DFT results

| Formula | Space group | Theory | Result |
|---|---|---|---|
| Au2In3Sb2P3 | Cm | MACE-MPA-0 (machine-learned potential) | shear modulus (Hill average) 18.40 GPa; Young's modulus (Hill average) 50.29 GPa; highest zone-centre vibration of the computed cell 193.1 cm⁻¹; Poisson's ratio (Hill average) 0.366; longitudinal speed of sound in a polycrystal 3.308 km/s; transverse speed of sound in a polycrystal 1.518 km/s |
| ZrW2O8 | C2/m | PBEsol | shear modulus (Hill average) 22.63 GPa; Young's modulus (Hill average) 53.14 GPa; highest zone-centre vibration of the computed cell 1016 cm⁻¹; median energy of the optical transitions 6.597 eV; Poisson's ratio (Hill average) 0.174; longitudinal speed of sound in a polycrystal 3.315 km/s |